First-principles data

Compound & Space group & System & Theory & Remark & Result \\
\hline
cubic Y2O3 & Ia-3 & Bi on Y's site, charge +2, on the Y site with 6 O at 2.28 Å, atom: Y with 6 O at 2.21 to 2.42 Å, 3.6 Å from the defect & HSE06 ΔSCF on r²SCAN geometries & such values missed their lab check, which had only other elements & Y 3d core-level shift relative to the same site in the perfect crystal 0.71 eV; Y 3d XPS chemical shift vs. the mean of all yttrium sites in the defect-free crystal 0.68 eV \\
ZrHfO₄ & Pc, monoclinic & F_O–Y_Zr complex, polar orthorhombic phase, Hf and Zr in alternate (001) planes, charge -2, on the O site with 2 Zr at 2.04 to 2.16 Å and 1 Hf at 2.13 Å, atom: Y with 1 F at 2.19 Å and 6 O at 2.21 to 2.41 Å, part of the defect & PBEsol ΔSCF on r²SCAN geometries & such values missed their lab check, which had only other elements & ΔE_B(Y 3d) relative to Y_Hf (q = -1) -0.25 eV \\